Computed values

* hexagonal AlHf2SbN2 [P63/mmc]: r²SCAN enthalpy of formation -0.92 eV per atom
* monoclinic Ta17Se3S4 [C2/m]: r²SCAN+rVV10 magnetic moment per atom 0.00 μ_B/atom